Simulation summary

Crystal & Symmetry & Case & Theory & Remark & Result \\
\hline
rhombohedral MgLaAu₄Zn₂ & R3̄m, #166 & neutral V(La), 32-atom host supercell, chemical potentials taken from the elemental phases & HSE & doubtful: it includes the strain energy of another functional's geometry & defect formation enthalpy ΔH$_f$ 4.3 eV \\
Li6AsSb & P-6m2 & - & SevenNet-0 (machine-learned potential) & - & formation energy -0.6 eV atom⁻¹ \\
trigonal InGaSeTe & P3m1 & ultrathin sheet, 2 layers & rVV10 & - & cleavage energy E$_{cl}$ 0.4 J/m2 \\
AgAlSiTe3Se & P1 & - & HSE & - & theoretical E$_g$ 2.2 eV \\